Simulation summary

r2SCAN+rVV10+SOC run on TaMoB (space group Cmcm), (001) surface, 6.3 Å film finished: N(E) within ~0.2 eV of E_F = 0.503 states/eV per atom
DFT-HSE06 run on CrB-type VB (100), 6.0 Å thick film finished: N(E) within ~0.2 eV of E_F = 0.481 states/eV per atom
DFT-PBEsol run on TaNbSi (space group Fmmm), (110) surface, 4.4 Å film finished: N(E) within ~0.2 eV of E_F = 0.740 states/eV per atom
DFT-PBEsol run on Pd2RhY3Mg3 (10-10) (space group P-62m, no. 189), 19.0 Å thick film finished: N(E) within ~0.2 eV of E_F = 0.726 states/eV per atom
TM run on GaCa2GeAs (space group P21/m, no. 11) finished: N(E) within ~0.2 eV of E_F = 0.128 states/eV per atom
r2SCAN+SOC run on CaMgLa2 (space group P4mm), (110) surface, 13.0 Å film finished: N(E) within ~0.2 eV of E_F = 1.205 states/eV per atom
DFT-PBEsol run on NiPt4V5 (101) (space group P4/mmm, no. 123), 5.3 Å thick film finished: N(E) within ~0.2 eV of E_F = 1.135 states/eV per atom
DFT (LDA) run on BaSrPdAl (space group R3m) finished: N(E) within ~0.2 eV of E_F = 0.956 states/eV per atom, mean Fermi velocity ⟨v_F⟩ = 3.193 10⁵ m/s